Calculations on the band of the O-H stretch of weakly hydrogen-bonded OH bonded to Hf and Si (one mode per cell) at the reacting site after the step O-HfBr3* + H2S → O-HfBr2(SH)* + HBr (earlier: HfBr4 binds at O-H and loses Br as HBr) on α-cristobalite SiO₂(101) surface with 4.9 single silanol groups per nm² (in-plane cell area of 1.6 nm²) with rev-vdW-DF2 (remark: not checked against measurements; the product may have lower forms) yield an IR band intensity per simulation cell (electric field along the surface normal) of 0.0 km/mol.

Calculations on Al on Zr's site next to N on O's site in HfZrO4 (space group Pc) (polar orthorhombic phase, Hf and Zr in alternate (001) planes, charge -1, spin 1/2, on the O site with 1 Hf and 2 Zr at a mean 2.11 Å, about C1 symmetry, nucleus: Zr with 6 O at 2.02 to 2.35 Å and 1 N at 2.25 Å, 2.25 Å from the atom with the most spin) with DD-PBE0 on HSE06 geometries (remark: the isotropic part lacks core polarization) yield an axial hyperfine parameter b of ⁹¹Zr (defined by A∥ = a + 2b) of -0.75 MHz.

With ωB97M-V/SMD//B3LYP-D4, we obtain for the oxidation of the Si–Ge bond in the SiGe cluster model Si(OH)F₂-GeH₃ by H₂O₂ in aqueous solution (3 more waters included explicitly, 1 mol dm⁻³ etchant, oxidation proceeds stepwise) (remark: this method missed its lab check; ωB97M-V's barriers for Ge and SiGe are far above those from measured etch rates) a Gibbs free energy of activation ΔG‡ at 25 °C for the greatest climb from the reactants or any previously reached minimum of 69.7 kJ mol⁻¹, a log10 of the Eyring rate constant per bond (s⁻¹) at 25 °C and 1 M etchant of 0.6 and a log10 of the bimolecular Eyring rate constant per bond (L mol⁻¹ s⁻¹, 25 °C, dilute limit) of 0.6.

Calculations on Pt on the Zn site in rhombohedral indium gallium zinc oxide (space group R3m) (modeled as ordered, defect of charge +2 with 2 unpaired spins, ignoring phonon scattering by free carriers, mean over all directions) with HSE06 (partly with r2SCAN force constants) + T-matrix and Boltzmann transport (remark: the same calculation in r2SCAN missed its lab check on dopants that give free carriers; the defect's scattering is probably a little low; leaves out scattering by the defect's spin or reorientation; the real, disordered material conducts heat much less well) yield a concentration of defects at which the phonon thermal conductivity at 300 K falls by 50% of 2.3e+20 cm⁻³.

Calculations on a B–F defect pair (B(C)–Fᵢ) in 4H-silicon carbide (4H polytype, charge -1, spin 1/2, on the quasi-cubic site of C, about Cs symmetry, nucleus: Si with 1 F at 1.88 Å, 3 C at 1.88 to 1.94 Å and 1 B at 2.03 Å, 2.03 Å from the atom with the most spin, mean of 2 alike) with hybrid DFT (HSE06) (remark: this charge is never the stable one) yield a net spin within the atom's Voronoi cell of 0.061 electrons, an integrated s spin density inside the atomic PAW sphere of 0.007 electrons, a p contribution to the site's PAW-sphere spin magnetisation of 0.034 electrons and a d-projected spin magnetization within the atom's PAW sphere of 0.006 electrons.

With rev-vdW-DF2//r2SCAN+rVV10, we obtain for the reaction SiH2Cl* → SiHCl* + H* (decomposition of an adsorbed fragment; the group's H moves to a surface Ge atom that is three or more bonds from its site, and its Si atom bonds to a surface Ge atom that is two bonds from its site) at the two atoms of one dimer (Ge-SiH2Cl and Ge-Cl) on clean Ge(001)-(2×1) apart from the reaction site (A = 2.56 nm² per surface cell) (remark: r2SCAN+rVV10 missed its lab check on barriers; a higher saddle may lie on the way; a state with two lone dangling bonds may have a lower, spin-polarized form; other bonds change too; the reference surface relaxed to a lower form) an activation energy barrier (E_a) of 1.16 eV and a barrier for the reverse reaction of 0.50 eV.

With PBE0-D3(BJ)/SMD//B3LYP-D4, we obtain for the breaking of the Zn-Te bond in a cluster model of ZnTe, Zn(OH)(H₂O)₂-TeH, on reaction with HF in the aqueous phase (extra explicit waters: 3, etchant: 1 M, path: new group binds to the metal first) (remark: this method missed its lab check; a structure keeps a stray imaginary mode; includes the metal's uptake of water; the metal may hold too few waters) a Gibbs free energy of TS2 (Zn–Te bond cleavage) relative to the separated reactants at 25 °C of 14.2 kJ mol⁻¹.

With HISS, we obtain for the near-interfacial Ti_Si defect with H incorporated in Si₄O₅N₂-on-Si(001) (at a depth of 3.1 Å in the Si from interface 1) (remark: one site in one model; not checked against measurements) an E(0/-1) − E_V, with E_V of Si of 1.32 eV.

Calculations on the reaction Si-H* + InCp → Si-In* + CpH (ligand exchange on a hydrogen-ended surface) on dimerized silicon (100)-(2×1) with one Si–H bond per dimer atom (in-plane supercell area of 1.18 nm²) with transition-state theory on HSE06-D3(BJ)//r2SCAN+rVV10 (remark: not checked against measurements) yield a log10 of the barrier-crossing rate in s⁻¹ per vacant site from the gas phase at 100 °C and 1 Torr of -6.3, a log10 of the barrier-crossing rate in s⁻¹ per vacant site from the gas phase at 200 °C and 1 Torr of -4.5, a log10 of the barrier-crossing rate in s⁻¹ per vacant site from the gas phase at 300 °C and 1 Torr of -3.3, a log10 of the barrier-crossing rate in s⁻¹ per vacant site from the gas phase at 400 °C and 1 Torr of -2.4, a log10(k/s⁻¹) from the adsorbed state at 100 °C of -0.6 and a log10(k/s⁻¹) from the adsorbed state at 200 °C of 2.2.

With r2SCAN ΔSCF, we obtain for a Ca–vacancy defect pair (Ca(Al)–V(N)) in wurtzite aluminum nitride (space group P6₃mc) (charge 0, atom: Al with 3 N at 1.85 to 1.90 Å, 1.9 Å from the defect) (remark: such values missed their lab check, which had only other elements) an Al 2p core-level shift relative to the perfect crystal of 0.08 eV, an initial-state contribution to the Al 2p core-level shift relative to the perfect crystal of 0.54 eV and a final-state relaxation contribution to the Al 2p BE shift from the perfect-lattice value of -0.46 eV.

With r2SCAN+rVV10, we obtain for a Cl atom (in AlCl2; bonded to Al) of the adsorbed product of the step AlCl3 → AlCl2* + Cl* on pristine Pt(111) (areal coverage of 0.94 per square nanometer) (remark: the program warned about the relaxation's electronic state; the product may have lower forms) a Cl–Al bond length of 2.09 Å and a height along the surface normal, measured from the adsorbate-free slab's topmost heavy atom of 3.7 Å.

Calculations on a surface Zn atom (bonded to 2 O and 2 F, and to O of the adsorbate; 2.6 Å below the adsorbate-free surface's top heavy atom) beside reacted acetylacetone (enol) (split into C5H7O2 (on Zn) and H (on O)) on wurtzite ZnO(101̄0) face after fluorination to 11.9 F atoms per nm² (areal coverage of 0.75 per square nanometer) with r2SCAN ΔSCF on r2SCAN+rVV10 geometries (remark: its lab check passed, but had no case like this; the surface is metastable, as it has a lower form; other products may be lower) yield a ΔE_B(Zn 2p3/2) relative to the substrate line of 0.67 eV, an initial-state contribution to the substrate-referenced zinc 2p3/2 binding-energy shift of 0.13 eV and a Zn 2p3/2 core-level shift from the substrate line (final-state part only) of 0.54 eV.

Calculations on a F–Sc defect pair (F(O)–Sc(Mg)) in rock salt magnesium oxide (charge 0, spin 1, about Cs symmetry, nucleus: Mg with 5 O at 2.03 to 2.14 Å, 2.93 Å from the atom with the most spin, mean of 2 alike) with r2SCAN on HSE06 geometries (remark: the ground state is unsure; the isotropic part lacks core polarization) yield a ²⁵Mg Fermi contact term a_iso of -31.4 MHz and a ²⁵Mg axial hyperfine parameter b (A∥ = a + 2b) of -1.54 MHz.

With rev-vdW-DF2, we obtain for 4 layers of GaS stacked AbbA BccB CbbC BccB (anion sites in capitals) (stacking notation starts at the bottom, capitals mark anions) (remark: not checked against measurements; this method probably binds layers somewhat too strongly) an interlayer binding energy E_b per interface of 15.82 meV/Å².

Calculations on an O atom (bonded to 3 In; to 4 In without the defect; 3.68 Å from the defect) at interstitial H (charge -1; as H on metal; nearest metals In at 1.8 Å, In at 2.0 Å, In at 3.1 Å, In at 3.2 Å and In at 3.2 Å) in amorphous In₂O₃ with DFT (r2SCAN) (remark: not checked against measurements; a learned potential made the glass; usually not the lowest form at this charge; without the cell's charged background, about 0.2 eV higher per unit of positive charge; with the core hole its sign may differ) yield an initial-state oxygen 1s core-electron binding energy minus its mean value in the film without defects of -0.02 eV and an initial-state O 1s core-level binding energy shift relative to the same atom in the defect-free structure of -0.25 eV.

With PBE0-D3(BJ)//ωB97X-D3(BJ), we obtain for gaseous Ir(CH3O)2F4 (remark: the doublet is spin-contaminated, so the true gap may be twice this; strong spin-orbit coupling is left out) a doublet-minus-quartet energy of 28.1 kJ mol⁻¹.